First-principles data

IrPt3Si4 (Pm) by DFT-PBE → volume 15.1 Å³ per atom